Calculations on monoclinic Si2TeS3 in C2, No. 5 with PBE0 yield a theoretical E_g of 3.66 eV.

Calculations on orthorhombic intermetallic NbNi3 in Pmmn, No. 59 (+1.2% biaxial strain in the (010) plane) with DFT (r2SCAN) yield a maximum first-shell Ni–neighbour separation r_max of 2.706 angstrom and a strain perpendicular to the (010) plane of -0.877 %.

With hybrid DFT (HSE06), we obtain for trigonal Al2ScN3 (aluminum scandium nitride) in P3m1, No. 156 a theoretical lowest direct bandgap of 4.274 eV.

Calculations on InAl5N6 in P3m1 (at 10 GPa) with DFT (PBEsol) yield an ε(0) of 8.9.

With SevenNet-l3i5 (machine-learned potential), we obtain for Sn5S4Se in C2/m a G_VRH of 21.92 GPa, an E_VRH of 58.18 GPa, a ν (Hill average) of 0.327, a longitudinal wave speed c_L in a polycrystal of 4.043 km/s, a polycrystalline shear wave velocity of 2.050 km/s and a Debye temperature Θ_D from the average sound velocity of 232.4 K.

With DFT (PBE), we obtain for monoclinic VTi3Si2Ge2 in Pm, No. 6 a DOS within ~0.2 eV of E_F of 0.534 states/eV per atom.

With DFT (r2SCAN), we obtain for trigonal Rh3Si2 (rhodium silicide) in P-3m1, No. 164 (+1% biaxial strain in the (0001) plane) a DOS within ~0.2 eV of E_F of 0.227 states/eV per atom, an energy difference ΔE with respect to the unstrained lattice of 2.925 meV/atom and an average in-plane normal stress (+ tensile, − compressive) of 3.362 GPa.

With DFT (PBEsol), we obtain for C4Si in R-3m an elastic stiffness constant C33 of 830.2 GPa, an elastic stiffness constant C44 of 245.6 GPa, a ν (Hill average) of 0.153, an empirically predicted hardness H_V of 40.96 GPa, a longitudinal wave speed c_L in a polycrystal of 14.04 km/s and a polycrystalline shear wave velocity of 8.985 km/s.